First-principles data

r2SCAN+rVV10 gives one adsorbed Si atom on an Cu(111) substrate (remark: this method missed its lab check on barriers) a lowest hopping diffusion barrier of 0.061 eV.
RPBE gives the Mo monomer on Ru(0001) with a quarter of the first-layer atoms replaced by Cu (remark: not checked against measurements; the added element's arrangement is assumed) a lowest hopping diffusion barrier of 1.315 eV.